DFT results

CGe13Si2 (P3m1), +2% (0001) biaxial strain, out-of-plane dimension fixed by r²SCAN -> density of states within about 0.4 eV of the Fermi level 0.062 states/eV per atom, energy relative to the unstrained cell 9.860 meV/atom, mean in-plane stress, positive in tension 3.716 GPa
IrFeZr2 (P4/mmm), parallel spins by r²SCAN -> density of states within about 0.4 eV of the Fermi level 0.718 states/eV per atom, spin polarisation near the Fermi level -7.56 %, largest spin moment on one atom 2.299 μB
GaAl2Cr6B6 (C2/m), +3% (100) biaxial strain, out-of-plane dimension fixed by OFR2 -> density of states within about 0.4 eV of the Fermi level 0.662 states/eV per atom
TaW3S2Se4Te2 (P3m1) by r2SCAN+D3(BJ) -> density of states within about 0.4 eV of the Fermi level 0.192 states/eV per atom
PdPt3Se8 (R-3), +1.6% biaxial strain in the (0001) plane by HSE -> density of states within about 0.4 eV of the Fermi level 0.436 states/eV per atom, energy relative to the unstrained cell 4.503 meV/atom, mean in-plane stress, positive in tension 2.219 GPa
Pt4NbSe8Te2 (P3m1) by HSE06+D3(BJ) (remark: doubtful: it relaxed to a cell whose proportions differ from the given one's by over 8%) -> density of states within about 0.4 eV of the Fermi level 0.263 states/eV per atom
W4Cr9 (R-3m), -0.8% biaxial strain in the (0001) plane by r²SCAN -> density of states within about 0.4 eV of the Fermi level 1.018 states/eV per atom, energy relative to the unstrained cell 2.835 meV/atom, mean in-plane stress, positive in tension -4.373 GPa
Sn4Ta4TeSe3 (I4mm), -2% biaxial strain in the (001) plane by r2SCAN+SOC -> density of states within about 0.4 eV of the Fermi level 0.476 states/eV per atom
WMoV4Ti2Ge4 (Cm), at the lattice parameters of Ti2V4MoWSi4 by HISS+SOC -> density of states within about 0.4 eV of the Fermi level 0.361 states/eV per atom
La2SbSe (Fd-3m) by mTASK -> density of states within about 0.4 eV of the Fermi level 0.351 states/eV per atom
Mo5W2Ta (P4_2/mmc) by GGA-PBEsol -> density of states within about 0.4 eV of the Fermi level 0.491 states/eV per atom, energy relative to the I4/mmm order 0.885 meV/atom
Al6BSb7 (R3m) by r2SCAN+D4 -> density of states within about 0.4 eV of the Fermi level 0.058 states/eV per atom